Calculations on MgSbS$_{2}$I [C2/m] with r2SCAN+rVV10 yield an effective mass of electrons of 0.48 mₑ.
Calculations on MoUNa$_{2}$O$_{6}$ [P2$_{1}$/c] with r2SCAN+U yield an effective mass of electrons of 2.10 mₑ.
Calculations on C12H12N2O8S [P-1] with r2SCAN+rVV10 yield an effective mass of electrons of 5.50 mₑ.
With r2SCAN, we obtain for double perovskite ScBa$_{2}$SbO$_{6}$ an effective mass of electrons of 0.60 mₑ.